Computed values

[MACE-MPA-0 (machine-learned potential)] scandium dioxide (ScO2) in Fm-3m: energy relative to the C2/m structure = 273.9 meV/atom
[SevenNet-l3i5 (machine-learned potential)] GaSb2Se in C2/m, initially P-1 (remark: doubtful: it relaxed to a cell whose proportions differ from the given one's by over 8%): energy relative to the C2/m structure = 1.51 meV/atom
[PBEsol] SrHOCl in P3m1: energy relative to the C2/m structure = 22.61 meV/atom
[PET-OMAD-S (machine-learned potential)] SrP in P63/mmc, started as wurtzite: energy relative to the C2/m structure = 446.3 meV/atom
[PBEsol] scandium(III) oxide (Sc2O3) in R-3c: energy relative to the C2/m structure = -41.39 meV/atom
[SevenNet-0 (machine-learned potential)] monoclinic NaSbS2 in C2/c, started as C2/c: energy relative to the C2/m structure = -15.00 meV/atom
[OFR2] α-O in C2/m, started as C2/c (remark: doubtful: it includes the strain energy of another functional's geometry): energy relative to the C2/m structure = -2.60 meV/atom
[LAK] tungsten diarsenide (WAs2) in Cmc2_1 (remark: doubtful: it includes the strain energy of another functional's geometry): energy relative to the C2/m structure = 57.47 meV/atom
[PBE0] stishovite (silicon dioxide) in P4_2/mnm (remark: doubtful: it includes the strain energy of another functional's geometry): energy relative to the C2/m structure = -49.57 meV/atom
[mBEEF] SbSe2 in Pa-3 (remark: doubtful: it includes the strain energy of another functional's geometry): energy relative to the C2/m structure = 258.5 meV/atom
[mBEEF] CoFe in R-3m (remark: doubtful: it includes the strain energy of another functional's geometry): energy relative to the C2/m structure = -209.1 meV/atom
[PBEsol] rhombohedral barium bismuthate: energy relative to the C2/m structure = 1.70 meV/atom
[PBEsol] rutile GeO2 in P42/mnm (remark: doubtful: two programs disagree under PBEsol): energy relative to the C2/m structure = -134.0 meV/atom
[LDA] PtCoAl in P63/mmc (remark: doubtful: it includes the strain energy of another functional's geometry): energy relative to the C2/m structure = 74.56 meV/atom
[LDA] Ba5Mg in Cmmm (remark: doubtful: it includes the strain energy of another functional's geometry): energy relative to the C2/m structure = 15.22 meV/atom
[RPA@r2SCAN] cupric sulfide (CuS) in P6_3/mmc: energy relative to the C2/m structure = 83.81 meV/atom